## tetragonal CrB (I41/amd), at 10 GPa
DFT (PBEsol) results
lattice constant a: 2.864 Å
lattice constant c: 15.39 Å
density: 6.608 g/cm³
mean distance to the nearest neighbour: 1.935 Å
experiment: CrB (MoB type (low-temperature modification), I41/amd) at ambient pressure: a = 2.94, c = 15.72 Å; CrB (tetragonal, I41/amd) at ambient pressure: density 6200 kg/m³, or 6.2 g/cm³

## ZrTiSe2S2 (P2/m), -0.75% biaxial strain in the (100) plane
rev-vdW-DF2 results
density of states within about 0.2 eV of the Fermi level: 0.148 states/eV per atom
energy relative to the unstrained cell: 1.277 meV/atom
mean in-plane stress, positive in tension: -1.065 GPa

## cubic YOH (F-43m)
DFT (PBEsol) results
volume: 12 Å³ per atom

## cubic CsPbBr3
DFT (PBEsol) results
electron effective mass: 0.19 electron masses

## Ca2IrZnC (P4/mmm), at 15 GPa
MGGAC results
density of states within about 0.2 eV of the Fermi level: 0.417 states/eV per atom

## HfZr (P-6m2), biaxial ε∥ = +2%, (0001) plane
DFT (PBEsol) results
calculated band gap: 0.0 eV

## Ba2PtCuAl4 (Amm2)
DFT (LDA) results
volume: 23 Å³ per atom

## Si24H56BiI9N4 (P-1)
DFT (r2SCAN) results
formation energy: -0.1 eV per atom